First-principles data

At the HSE06 hybrid DFT level, HfPdCuIn (F-43m) (+3% biaxial strain in the (110) plane) shows a calculated energy gap of 0.00 eV.
At the r2SCAN meta-GGA level, LiCuH (P4/mmm) shows a calculated energy gap of 0.00 eV.
At the DD-r2SCANH level, ScIn2AlN4 (C2/m) shows a calculated energy gap of 2.78 eV.
At the r2SCAN meta-GGA level, Ta2RuAl3 (P63/mmc) shows a calculated energy gap of 0.00 eV.
According to r2SCAN meta-GGA, RbNS3 (R3m) has a calculated energy gap of 0.00 eV.
According to DFT-LDA, Rb2ScInBr6 (R-3) has a calculated energy gap of 2.26 eV.
At the B3LYP level, CsAlSe3 (Cc) (biaxially strained by -0.8% in the (001) plane) shows a calculated energy gap of 3.10 eV.
At the HSE06 hybrid DFT level, BaGaTaO5 (C2/c) shows a calculated energy gap of 5.03 eV.